Calculations on Th diffusion along the fcc Ir Σ3[1-10](111) STGB with RPBE (remark: the same calculation in r2SCAN missed its lab check) yield a vacancy-mediated migration barrier of substitutional Th on Ir sites along [1-10], as an Th–vacancy pair of 2.24 eV and a vacancy-mediated migration barrier of substitutional Th on Ir sites along [11-2], as an Th–vacancy pair of 2.24 eV.
Calculations on Si replacing Hf near the interface of an amorphous HfO2 layer on amorphous InGa3Zn2O8 (0.8 Å into the amorphous HfO2 from interface 2, at a site bonded to 6 O, Fermi level at the VBM of amorphous InGa3Zn2O8, against Si and hcp Hf) with HISS (remark: one site in one model; a hybrid's energy for a metal is a doubtful reference; not checked against measurements) yield a defect formation energy E_f for q = 0 of 3.30 eV.
With PBEsol on r2SCAN geometries, we obtain for Ta substituting for Ir in tetragonal IrO2 (space group P4_2/mnm, no. 136) (element-rich limits at μi = μi(pure element) or where a vacancy formation energy reaches zero, other compounds neglected) (remark: not checked against measurements) a defect formation energy of dissolved Ta, Ir-rich chemical potentials, bulk Ta reference of -5.70 eV and a defect formation energy of dissolved Ta, O-rich chemical potentials, bulk Ta reference of -8.35 eV.
With DFT (r2SCAN), we obtain for a free-standing 1.9 nm thick (10-10) film of Pd2Al3 (space group P-3m1) (16 atomic layers, both faces Al-terminated, 300 K, current along [1-210]) (remark: not checked against measurements) a width-normalized ballistic conductance at ΔEF = -0.2 eV of 11.4 G₀/nm, a width-normalized ballistic conductance at ΔEF = -0.1 eV of 11.2 G₀/nm, a width-normalized ballistic conductance at ΔEF = +0.1 eV of 11.0 G₀/nm and a width-normalized ballistic conductance at ΔEF = +0.2 eV of 12.7 G₀/nm.
With HSE06 on r2SCAN geometries, we obtain for an O atom (bonded to 3 In and 1 Zn at 2.05 to 2.24 Å) in In-Ga-Zn oxide (amorphous, 2:1:3 metal atomic ratio) (non-defective cell, melt-quench realization 5) (remark: such values missed their lab check; a learned potential made the glass) a C_Q (e²qQ/h) of ¹⁷O of -2.35 MHz.
Calculations on a defect pair of an O interstitial and a C self-interstitial in 4H-SiC (total magnetization (μB): 1 for q = -1, 0 for q = -2) with HISS (remark: the carrier moves to other atoms on the way, and a lower barrier may exist; such barriers missed their lab check, and real ones can be far lower) yield a nonradiative hole capture barrier in the Marcus approximation, charge state -2 before capture of 2.09 eV.
With r2SCAN+rVV10, we obtain for hexagonal La2O3(0001) with 5.8 HCl nm⁻² adsorbed on the initially clean surface (surface unit cell of 1.20 nm²) (remark: a rebuilt layer, which a real surface needn't reach) a q_H from Bader charge analysis, averaged over added H with 1 O in the first coordination shell of 0.58 e and an average H–O distance for added H with 1 bonded O neighbours of 0.976 Å.
With collision-limit rate theory on r2SCAN-D4//ωB97X-D3(BJ), we obtain for the gas-phase reaction between Ta(CH3)3Cl2 and SiCl2 yielding the insertion product Ta(SiCl3)(CH3)3Cl (remark: the same calculation in ωB97M-V missed its lab check on rates; no saddle was found, and the real rate may be far lower; may be far slower at low pressure) a common logarithm of an upper bound on the second-order rate coefficient in cm³ molecule⁻¹ s⁻¹ at 100 °C in the infinite-pressure limit of -9.6, a common logarithm of an upper bound on the second-order rate coefficient in cm³ molecule⁻¹ s⁻¹ at 200 °C in the infinite-pressure limit of -9.5, a common logarithm of an upper bound on the second-order rate coefficient in cm³ molecule⁻¹ s⁻¹ at 300 °C in the infinite-pressure limit of -9.5 and a common logarithm of an upper bound on the second-order rate coefficient in cm³ molecule⁻¹ s⁻¹ at 400 °C in the infinite-pressure limit of -9.5.